Simulation summary

intermetallic ZrAg5 [Cmmm]
functional: DFT-PBEsol
formation energy: 0.03 eV per atom

intermetallic MoRh [P-6m2]
functional: DFT-r2SCAN
elastic constant C13: 180.8 GPa
elastic constant C33: 519.1 GPa
elastic constant C44: 131.6 GPa
Poisson's ratio (Hill average): 0.326
longitudinal speed of sound in a polycrystal: 6.169 km/s
transverse speed of sound in a polycrystal: 3.132 km/s

Ta2NbV3AsP5 [Cm]
functional: DFT-HSE06
density of states within about 0.4 eV of the Fermi level: 0.230 states/eV per atom

SrTi2N3 [Immm]
functional: DFT-PBEsol
density of states within about 0.2 eV of the Fermi level: 0.339 states/eV per atom
shear modulus (Hill average): 106.6 GPa
Young's modulus (Hill average): 266.9 GPa
Drude plasma energy (mean over directions): 2.955 eV
resistivity times mean free path, ρλ (mean over directions): 21.19 10⁻¹⁶ Ω m²
Poisson's ratio (Hill average): 0.252

rubidium cesium arsenide (RbCs2As) [Fm-3m]
functional: DFT-HSE06
calculated band gap: 0.84 eV

Al4SnSiTe2 [I-4]
functional: r2SCAN-L
formation energy: -0.19 eV per atom

RbScF2BrCl [I4/mmm]
functional: DFT-PBEsol
calculated band gap: 3.96 eV

La3RhZn2 [P4/mmm]
functional: DFT-r2SCAN
volume: 25.3 Å³ per atom

intermetallic RuCu2Al2 [Cm]
functional: DFT-PBEsol
resistivity at 300 K: 32.2 μΩ cm

indium tin antimonide (InSnSb) [F-43m], on the lattice of InSnBi
functional: PBEsol+D3(BJ)
remark: doubtful; without LO-TO splitting
highest zone-center phonon frequency: 90 cm⁻¹

ordered SnS0.5Se0.5 [I41/amd]
functional: BEEF-vdW
remark: without LO-TO splitting
highest zone-center phonon frequency: 154 cm⁻¹

intermetallic PtAl5 [C2/m]
functional: EAM (force field)
remark: without LO-TO splitting
highest zone-center phonon frequency: 324 cm⁻¹

TlAsF6 [R-3]
functional: DFT-PBEsol
remark: without LO-TO splitting
highest zone-center phonon frequency: 642 cm⁻¹

MgGeSb2 [I-42d], at 1.5 GPa
functional: DFT-HSE06
lattice constant a: 6.364 Å
lattice constant c: 12.00 Å
density: 4.653 g/cm³
mean distance to the nearest neighbour: 2.666 Å
mean distance from the Sb site to its 4 nearest neighbours: 2.707 Å

cadmium indium oxide (Cd3In2O6) [R3m]
functional: SevenNet-l3i5 (machine-learned potential)
lowest optical phonon at the zone centre (negative if imaginary): 32.87 cm⁻¹

intermetallic Ta10NbV [C2/m]
functional: r2SCAN+rVV10
density of states within about 0.4 eV of the Fermi level: 1.313 states/eV per atom

MoSbBi [I4/mmm], +1.5% biaxial strain in the (001) plane
functional: rVV10
volume: 26.7 Å³ per atom

MnFe7N2 [I4/mmm]
functional: DFT-PBEsol
remark: doubtful
net magnetic moment: 1.22 μB per atom

barium strontium cadmium fluoride (BaSrCdF6) [Imm2]
functional: vdW-DF2
formation energy: -3.76 eV per atom

GaGeP [P3m1], +3% shear strain between [0001] and [11-20]
functional: PET-OMat-S (machine-learned potential)
remark: without LO-TO splitting
highest zone-center phonon frequency: 353 cm⁻¹

SrCaZr2O6 [Imm2]
functional: DFT-PBEsol
remark: doubtful
hole mass (harmonic mean over directions): 0.866 m_e

intermetallic Mn2Fe2Ni [I4mm], +1% uniaxial strain along [001]
functional: DFT-PBEsol
remark: doubtful
net magnetic moment: 0.85 μB per atom

orthorhombic tridymite (SiO2) [C2221], +1.6% uniaxial strain along [100]
functional: HSE06+BSE
binding energy of the lowest direct exciton: 1.352 eV
refractive index at 589 nm with excitons: 1.519
experiment: unstrained SiO2 (quartz, P3121): refractive index 1.5418 (at 656.3 nm, 293 K); unstrained SiO2 (α-quartz, P3121): exciton binding energy 0.6 eV (single crystal, approximate, absorption edge minus first exciton peak)

intermetallic LiZrPdAl [F-43m]
functional: DFT-PBEsol
lowest optical phonon at the zone centre (negative if imaginary): 186.9 cm⁻¹
birefringence (extraordinary less ordinary index): 0.000